Calculated properties

We ran HSE06 hybrid DFT on Ga-site Pb (Pb_{Ga}) in wurtzite GaN (charge 0, spin 1/2, about C3v symmetry, nucleus: Ga with 4 N at 1.92 to 1.95 Å, 1.92 Å from the atom with the most spin, mean of 3 alike) (remark: the isotropic part lacks core polarization) and found that its ⁶⁹Ga principal hyperfine coupling constant (smallest in magnitude) is -19.8 MHz, its middle principal value of A(⁶⁹Ga) by magnitude is -21.6 MHz and its largest-magnitude principal value of the ⁶⁹Ga hyperfine tensor is -22.3 MHz.